Computed values

Crystal, System, Functional, Remark, ΔEB(Ti 2p) relative to the same atom in the defect-free system [eV]
TiN(111)/orthorhombic Hf0.5Zr0.5O2/TiN(111) stack, Ti atom (bonded to 3 N at 2.07 to 2.11 Å and 1 O at 2.15 Å; 4.1 Å from the defect's centre; in the electrode's outer plane that the polarization points away from) at F on O's site (1.4 Å outside the electrode's outer plane that the polarization points away from) in a stack, r²SCAN ΔSCF, atoms' shifts narrowly missed their lab check; one small model of the interface; atoms move off their sites; the stack's own moments are left out, -0.18
monoclinic HfO2(010) between TiN(001) electrodes with 7.5 more O per nm², Ti atom (bonded to 1 O at 1.81 Å and 5 N at 2.04 to 2.21 Å; 2.7 Å from the defect's centre; in the electrode's outer plane) at H on O's site (2.0 Å into the monoclinic HfO2(010) from the electrode's outer plane) in a stack, r²SCAN ΔSCF, atoms' shifts narrowly missed their lab check; one small model of the interface; includes a wider rearrangement of the stack; atoms move off their sites, 0.01